{"compound": "FSG (SiOF) with 7 at.% F (modeled as Si36F8O68)", "system": "reaction Si-F + HBr → Si-Br + HF of one molecule with one Si-F bond, at one 1.59 Å bond picked for a low transition state, with the attacked Si bonded to 1 F and 3 O, and the leaving F to 1 Si, with the molecule beside it, before it reacts", "method": "r2SCAN+rVV10", "remark": "the glass is a bond-switching model", "leaving-group distance d(Si–F_lg) at the attacked Si [Å]": 1.58, "internuclear distance r between the attacked silicon and the bromine of the attacking molecule [Å]": 3.86, "r(Br_mol···H_transferred) [Å]": 1.43, "separation between the departing fluorine and the hydrogen being transferred [Å]": 3.35}